First-principles data

With PBEsol, we obtain for TlSe-type KInS2 in I4/mcm (on the lattice of TlInS2) an ε(0) of 9.3.

Calculations on ordered Mg0.5Zn0.5Se in P3m1 ((0001) biaxial strain, ε = +1.6%) with PBEsol yield an ε(0) of 9.1.

With PBEsol, we obtain for ordered Al0.5Ga0.5N in P4/mmm (+0.5% strain applied along the [110] axis) an ε(0) of 31.0.

Calculations on Ba1 Hf1 N2 in R3m ((0001) biaxial strain, ε = +1.2%) with PBEsol yield an ε(0) of 12.6.

Calculations on MgCdSSe in P3m1 (-0.8% biaxial strain in the (10-10) plane) with r²SCAN yield an ε(0) of 7.8.

With r²SCAN, we obtain for hieratite (K2SiF6) an ε(0) of 5.0.

Calculations on chalcopyrite LiInS2 with PBE yield an ε(0) of 8.2.

Calculations on Hf1 O4 Si1 in F-43m with PBE yield an ε(0) of 3.9. Experiment gives Hf1 O4 Si1 (amorphous) a static permittivity of 11.

With PBE+D3(BJ), we obtain for Mo1 S3 Se1 W1 in P3m1 an ε(0) of 12.8.

Calculations on ordered Mg0.5Zn0.5O in I41/amd (-0.5% strain applied along the [100] axis) with PBEsol yield an ε(0) of 15.8.

With PBEsol, we obtain for B8 MgTe an ε(0) of 18.9. In experiments on MgTe (β, wurtzite, P63mc), the static permittivity is 6.1.

Calculations on gamma-P3N5 in Imm2 (-3.6% strain applied along the [001] axis) with PBEsol yield an ε(0) of 10.7. In experiments on P3N5 (amorphous), the static permittivity is 4.4 (film, 298 K, plasma-deposited, independent of frequency).

With r²SCAN, we obtain for Sc3AlIn2N6 in P31m an ε(0) of 12.4.

With PBE+D3(BJ), we obtain for 3R-MoSSe in R3m (+1% biaxial strain in the (0001) plane) an ε(0) of 14.6.

Calculations on Mg6TeSO12 in R-3 with PBEsol yield an ε(0) of 9.8.

With PBEsol, we obtain for Al4PAs3 in R3m (-3% biaxial strain in the (0001) plane) an ε(0) of 11.0.

Calculations on ordered AlP0.5As0.5 in P3m1 (-2% strain applied along the [0001] axis) with PBEsol yield an ε(0) of 11.1.

With PBEsol, we obtain for Al1 N1 an ε(0) of 8.7. When Al1 N1 (P63mc) is measured, the static permittivity is 9.

Calculations on Al3 As1 P2 in Imm2 with PBEsol yield an ε(0) of 10.9.

With PBEsol, we obtain for As1 I2 Rb1 Sr2 in P-6m2 (remark: doubtful) an ε(0) of 10.0.

Calculations on ferroelectric LiNbO3 (-0.8% strain applied along the [0001] axis) with PBEsol yield an ε(0) of 39.3. Experimentally, unstrained LiNbO3 (R3c) has a static permittivity of 28 (single crystal, along polar axis).

With PBE, we obtain for C2 K2 Pt1 in P-3m1 (shear strain of +5.4% between the [11-20] and [1-100] directions) (remark: doubtful) an ε(0) of 13.9.

Calculations on Hf2 O8 Sc1 Ta1 in I-4 (+3% (001) biaxial strain, out-of-plane dimension fixed) with PBEsol yield an ε(0) of 85.6.

Calculations on rock-salt RbH with PBEsol yield an ε(0) of 8.3.

With PBEsol, we obtain for anatase HfO2 in I41/amd an ε(0) of 12.8. In the lab, HfO2 (phase not stated) shows a static permittivity of 25 (298 K).

Calculations on O2 Sn1 in I41/amd (cell parameters taken from TiO2) with r²SCAN yield an ε(0) of 8.6. In the lab, unstrained O2 Sn1 (cassiterite, P42/mnm) shows a static permittivity of 14 (natural mineral grains).

With PBEsol, we obtain for ordered Ge0.5Sn0.5O2 in Cmmm (remark: doubtful) an ε(0) of 13.6.

Calculations on In3ScO6 in R3 (on the lattice of In3GaO6) with PBE yield an ε(0) of 13.7.

Calculations on LiF in Fm-3m (+0.5% biaxial strain in the (001) plane) with PBE yield an ε(0) of 11.1. In experiments on unstrained LiF (NaCl type, Fm-3m), the static permittivity is 9.2.

With PBEsol, we obtain for O6 Si2 Sn1 in C2/c ((100) biaxial strain, ε = -0.5%) an ε(0) of 7.1.

With PBEsol, we obtain for In1 N3 Sc1 Y1 in I4mm (remark: doubtful) an ε(0) of 79.8.

With PBE, we obtain for La1 Lu1 O3 in P3m1 an ε(0) of 23.6. Measurements on La1 Lu1 O3 (perovskite, Pnma) find a static permittivity of 22 (single crystal).